Simulation summary

Within HSE06-D3(BJ)//r²SCAN+rVV10, the etch step (*N)2(*NH)Hf(NH2) + HF(g) + H2O(g) → (*N)2(*NH)HfF + H2O(g) + NH3(g) (HF replacing NH2, with H2O as the proton's relay; Hf in place of the reacting Si atom; the site also has a dative bond to *NH) on NH2/NH-terminated β-Si3N4(0001) (6.0 NH2/nm², 6.0 NH/nm²) (cell area 1.50 nm²) (remark: not checked against measurements; a proton is already shared or passed in the adsorbed state) is found to have a coadsorption energy E_coads of both reactant molecules (negative = bound) of -1.61 eV.